{"compound": "KIrS2", "space_group": "R3m", "system": "+1.5% uniaxial strain along [0001]", "method": "PBEsol", "energy relative to the unstrained cell [meV/atom]": 0.972, "uniaxial stress, positive in tension [GPa]": 1.220}
{"compound": "trigonal Pd2Pt", "space_group": "P-3m1, trigonal", "system": "+1% biaxial strain in the (0001) plane", "method": "EAM (force field)", "energy relative to the unstrained cell [meV/atom]": 3.125, "mean in-plane stress, positive in tension [GPa]": 3.325}
{"compound": "LuInSe2", "space_group": "R3m", "system": "-0.5% biaxial strain in the (0001) plane", "method": "r2SCAN", "energy relative to the unstrained cell [meV/atom]": 0.372, "mean in-plane stress, positive in tension [GPa]": -0.429}
{"compound": "GeSi3", "space_group": "P3m1", "system": "+2.4% biaxial strain in the (0001) plane, other dimensions held", "method": "WC", "energy relative to the unstrained cell [meV/atom]": 15.88, "mean in-plane stress, positive in tension [GPa]": 4.881}
{"compound": "YSeO3F", "space_group": "P21/m", "system": "+1.5% uniaxial strain along [100]", "method": "r²SCAN+D3(BJ)-ATM", "energy relative to the unstrained cell [meV/atom]": 1.715, "uniaxial stress, positive in tension [GPa]": 2.207}
{"compound": "tetragonal ZnRu2V", "space_group": "P4/mmm, tetragonal", "system": "-1.5% uniaxial strain along [110], other dimensions held", "method": "PET-MAD-S 1.6 (machine-learned potential)", "energy relative to the unstrained cell [meV/atom]": 3.431, "uniaxial stress, positive in tension [GPa]": -5.466}
{"compound": "rhombohedral Ga2In3AsSb4", "space_group": "R3m, rhombohedral", "system": "-2.25% uniaxial strain along [0001], other dimensions held", "method": "r2SCAN", "energy relative to the unstrained cell [meV/atom]": 5.011, "uniaxial stress, positive in tension [GPa]": -2.308}
{"compound": "zinc-blende Si0.5Ge0.5", "system": "+2.25% uniaxial strain along [110]", "method": "Tersoff (force field)", "energy relative to the unstrained cell [meV/atom]": 4.857, "uniaxial stress, positive in tension [GPa]": 3.258}
{"compound": "trigonal Zr3S2Se4", "space_group": "P-3m1, trigonal", "system": "+1% biaxial strain in the (0001) plane", "method": "r²SCAN+D3(BJ)", "energy relative to the unstrained cell [meV/atom]": 2.233, "mean in-plane stress, positive in tension [GPa]": 1.432}
{"compound": "trigonal Be2LiNaSb2", "space_group": "P-3m1, trigonal", "system": "+3.6% uniaxial strain along [11-20]", "method": "PBEsol", "energy relative to the unstrained cell [meV/atom]": 7.561, "uniaxial stress, positive in tension [GPa]": 3.349}
{"compound": "alpha-GeTe", "space_group": "R3m", "system": "+3% uniaxial strain along [11-20]", "method": "MS0", "energy relative to the unstrained cell [meV/atom]": 6.284, "uniaxial stress, positive in tension [GPa]": 2.503}
{"compound": "tetragonal PdNiPt8", "space_group": "P4/m, tetragonal", "system": "+1.6% biaxial strain in the (001) plane", "method": "HSE06", "remark": "doubtful", "energy relative to the unstrained cell [meV/atom]": 6.236, "mean in-plane stress, positive in tension [GPa]": 3.965}
{"compound": "tetragonal ULi3O4", "space_group": "I4/mmm, tetragonal", "system": "+1% uniaxial strain along [100]", "method": "PET-OMat-S (machine-learned potential)", "energy relative to the unstrained cell [meV/atom]": 0.582, "uniaxial stress, positive in tension [GPa]": 1.737}
{"compound": "rhombohedral Au3Na2KSbP", "space_group": "R3m, rhombohedral", "system": "-1.6% biaxial strain in the (0001) plane", "method": "r²SCAN+rVV10", "energy relative to the unstrained cell [meV/atom]": 2.586, "mean in-plane stress, positive in tension [GPa]": -1.099}
{"compound": "tetragonal BiIn2Pt4Ti4Sb", "space_group": "I-4, tetragonal", "system": "+1.5% uniaxial strain along [110]", "method": "r2SCAN", "energy relative to the unstrained cell [meV/atom]": 2.106, "uniaxial stress, positive in tension [GPa]": 2.249}
{"compound": "orthorhombic AlBN2", "space_group": "Pmc21, orthorhombic", "system": "-3.6% biaxial strain in the (100) plane", "method": "PBEsol", "energy relative to the unstrained cell [meV/atom]": 45.06, "mean in-plane stress, positive in tension [GPa]": -25.28}